At the DFT-r2SCAN level, KHCl2 (R-3m) shows a static dielectric constant ε<sub>0</sub> of 9.3. According to DFT-HSE06, Pt<sub>6</sub>SnSb (Fm-3m) (remark: doubtful: it includes the strain energy of another functional's geometry) has a formation energy per atom of -0.41 eV/atom. According to DFT-PBEsol, TiZr<sub>5</sub>N<sub>6</sub> (P4/mmm) has a basal-plane resistivity due to electron-phonon scattering at 300 K of 19.11 μΩ·cm, a phonon contribution to the c-axis resistivity at 300 K of 19.33 μΩ·cm, an electron-phonon coupling parameter of 0.935 and an electron mean free path λ (300 K) of 4.316 nm. Measurements on Zn0.6Mg0.4O (alloy, wurtzite, P63mc) find an optical gap of 4.35 eV (film, 298 K, approximate, excitonic absorption edge, barrier layers, optical transmittance). At the DFT-HSE06 level, Mg2Zn3O5 (I-4m2) shows a theoretical bandgap of 3.13 eV. At the DFT-PBEsol level, HgZnSSe (R3m) shows a bulk modulus B<sub>0</sub> of 62 GPa. At the DFT-PBEsol level, Ge2STe (Cm) (+1% biaxial strain in the (100) plane) shows a strain energy of 1.392 meV per atom and a mean in-plane stress σ<sub>∥</sub> (positive = tensile) of 0.977 GPa. According to PBEsol+SOC, SnSiGe<sub>2</sub> (Pm) (under uniaxial strain of +2% in the [010] direction) has a density of electronic states g(E) within roughly 0.2 eV on either side of the Fermi level of 0.047 states/eV per atom. At the DFT-PBEsol level, Na<sub>2</sub>MoOF<sub>5</sub> (I4mm) (remark: doubtful) shows a directionally averaged hole effective mass (harmonic mean) of 5.896 m_0.